First-principles data

Calculations on Cs2 N2 Se1 (#166) with r²SCAN yield a heat of formation of -0.8 eV/atom. With r²SCAN, we obtain for NbRu3Si2 (P4/mmm) a density of states N(E) averaged over approximately E_F ± 0.2 eV of 0.514 states/eV per atom, a Drude plasma energy ħω_p averaged over directions of 5.857 eV, an in-plane Drude plasma frequency of 6.790 eV, an intraband plasma energy for polarisation parallel to the c axis of 3.274 eV, a directionally averaged resistivity–mean free path product of 9.122 10⁻¹⁶ Ω m² and a ρλ perpendicular to the c-axis of 6.715 10⁻¹⁶ Ω m².